DFT results

In$_{5}$P$_{2}$As$_{2}$Sb [Imm2, No. 44] / GFN1-xTB (tight binding) / volume 28.6 Å³/atom
GaBPSb [P3m1, No. 156], under biaxial strain of +0.8% in the (10$\bar{1}$0) plane / LDA / energy relative to the unstrained cell 1.700 meV/atom / mean in-plane stress, positive in tension 1.834 GPa
NaCl-type HgS, at a pressure of 2 GPa / r2SCAN / density of states within about 0.2 eV of the Fermi level 0.429 states/eV per atom / mean Fermi velocity 5.304 10⁵ m/s
MnPd6Ni5 [P4/mmm] / PET-OMat-S (machine-learned potential) / elastic constant C44 104.8 GPa